Calculated properties

1. tetragonal ordered RhIn0.25Al0.75 (P4/mmm, tetragonal): GGA-PBEsol mean atomic volume 14.0 Å3/atom
2. rhombohedral Hf3TiVN5 (R3m, rhombohedral), neutral vanadium vacancy (Vac(V)), calculated in a cell of 40 atoms: SG4 density of electronic states g(E) within roughly 0.4 eV on either side of the Fermi level 0.392 states/eV per atom